Task: estimate the r²SCAN on HSE06 geometries result for Si on Al's site next to Ti on Al's site in wurtzite AlN (P63mc) (charge -1, spin 3/2, about C1 symmetry, nucleus: Al with 4 N at 1.84 to 1.95 Å, 2.9 Å from the atom with the most spin).
Answer: quadrupole coupling eQVzz/h of ²⁷Al -6.10 MHz and net spin on the atom (in its Voronoi cell) 0.110 electrons